With MACE-MPA-0 (machine-learned potential), we obtain for AgNbMoAl [P4mm] a volume of 17 Å³/atom.

Calculations on CoNi5 [P-62m] with PBEsol+SOC yield a calculated band gap of 0.0 eV.

Calculations on NaSr2RbCl6 [R3] with PET-OMAD-S (machine-learned potential) yield an elastic constant C44 of 13.72 GPa, a Poisson's ratio (Hill average) of 0.299, a longitudinal speed of sound in a polycrystal of 3.603 km/s, a transverse speed of sound in a polycrystal of 1.928 km/s and an elastic Debye temperature of 203.4 K.

Calculations on BaCa2SrTaNbO9 [P3m1] with N12 (remark: doubtful: it includes the strain energy of another functional's geometry) yield a formation energy of -2.8 eV/atom.

Calculations on Cd2HgZnS4 [P3m1] with PET-MAD-S 1.6+D3(BJ) (machine-learned potential) yield an elastic constant C44 of 14.21 GPa, a Poisson's ratio (Hill average) of 0.380, a longitudinal speed of sound in a polycrystal of 3.972 km/s, a transverse speed of sound in a polycrystal of 1.746 km/s and an elastic Debye temperature of 204.4 K.

With PBEsol, we obtain for BaSi6N8O [Imm2] (-3.6% biaxial strain in (001), no Poisson relaxation) a lowest optical phonon at the zone centre (negative if imaginary) of 78.44 cm⁻¹, a mean electronic relative permittivity of 4.329 and a long-wavelength refractive index (mean over directions) of 2.081.

With LDA, we obtain for niobium disulphide (NbS2) [R-3m] a volume of 18 Å³/atom.

With r2SCAN+D3(BJ), we obtain for lanthanum orthoantimonate (LaSbO4) [I4_1/a] a lowest optical phonon at the zone centre (negative if imaginary) of 84.31 cm⁻¹, a mean electronic relative permittivity of 4.042, a long-wavelength refractive index (mean over directions) of 2.010 and a birefringence (extraordinary less ordinary index) of -0.020.

Calculations on KMgBO3 [C2/c] with HSE06 yield a calculated smallest direct gap of 6.161 eV.

Calculations on SrZnAsF [P4/nmm] with PBEsol (remark: without LO-TO splitting) yield a highest zone-center phonon frequency of 293 cm-1.

Calculations on Cu2ZrTe3 [C2/m] (P = 8 GPa) with PBEsol yield a calculated band gap of 0.0 eV.

Calculations on In2AlP2As [P3m1] (+1% biaxial strain in the (0001) plane, other dimensions held) with r²SCAN yield an energy relative to the unstrained cell of 2.583 meV/atom and a mean in-plane stress, positive in tension of 1.667 GPa.

Calculations on TaV2N3 [P6_3mc] with HSE06 (remark: doubtful: it includes the strain energy of another functional's geometry) yield a formation energy of -0.8 eV/atom.

With PBEsol, we obtain for BaSr2In [I4/mmm] a formation energy of -0.2 eV/atom.

Calculations on MgGa2SeSTe2 [P1] with r2SCAN+rVV10 yield a calculated band gap of 2.1 eV.

With r²SCAN, we obtain for RbLiGa2S4 [I-4] a volume of 24 Å³/atom.

Calculations on AgCuAl2Te4 [I-42m] with r²SCAN yield a mean electron effective mass of 0.14 m_e.

With r²SCAN, we obtain for Cd4Hg2S3TeSe2 [Cm] (-3.6% biaxial strain in (001), no Poisson relaxation) a calculated band gap of 0.2 eV.

Calculations on PtAu [R-3m] with MACE-MPA-0 (machine-learned potential) yield a volume of 17 Å³/atom.

With GFN1-xTB (tight binding), we obtain for In5P3As2 [C2] an elastic Debye temperature of 220.1 K.

With LDA, we obtain for Ba2TiGeO6 [Fm-3m] a Poisson's ratio (Hill average) of 0.238, a longitudinal speed of sound in a polycrystal of 7.267 km/s, a transverse speed of sound in a polycrystal of 4.263 km/s and an elastic Debye temperature of 615.3 K.

Calculations on BaCoCu2O4 [P4/mmm] (using the SrCoCu2O4 cell parameters) with PBEsol yield a lowest optical phonon at the zone centre (negative if imaginary) of 106.4 cm⁻¹.

Calculations on Mg2CdZnS4 [I-42m] with r2SCAN+D3(BJ) yield a mean electron effective mass of 0.24 m_e.

With HSEsol, we obtain for SrMg2La [P4/mmm] (remark: doubtful) a mean Fermi velocity of 3.358 10⁵ m/s.

With HSE06, we obtain for ZnCdSe2 [P4/mmm] (remark: without LO-TO splitting) a highest zone-center phonon frequency of 173 cm-1.

Calculations on CoTeI [Pmmn] (P = 1 GPa) with LDA yield a volume of 24 Å³/atom.

Calculations on MgZn2As2 [P-3m1] with PET-OMat-S (machine-learned potential) yield a shear modulus (Hill average) of 25.10 GPa, a Young's modulus (Hill average) of 65.30 GPa, an elastic constant C11 of 104.6 GPa, an elastic constant C12 of 39.59 GPa, an elastic constant C13 of 27.89 GPa and an elastic constant C33 of 94.35 GPa.

With PBEsol, we obtain for SiSn [Fmmm] (+1.6% biaxial strain in the (010) plane) a volume of 29 Å³/atom.

Calculations on alpha-yttrium dicarbide (under uniaxial strain of -2% in the [110] direction) with r²SCAN yield a mean transverse strain of 0.274 %.

Calculations on CsBiS2 [R-3m] with DD-RSH-CAM yield a calculated smallest direct gap of 2.560 eV. Experimentally, CsBiS2 (β, CsSbS2 type, P21/c) has a band gap of 1.43 eV.

With r²SCAN, we obtain for WRu3Al2 [P4/mmm] (+1% biaxial strain in the (100) plane) a density of states within about 0.2 eV of the Fermi level of 0.497 states/eV per atom and a mean in-plane stress, positive in tension of 3.825 GPa.

Calculations on Li3NbS3Te [R3m] with r²SCAN yield a lowest optical phonon at the zone centre (negative if imaginary) of 60.63 cm⁻¹, a mean electronic relative permittivity of 3.366, a long-wavelength refractive index (mean over directions) of 1.835 and a birefringence (extraordinary less ordinary index) of 0.101.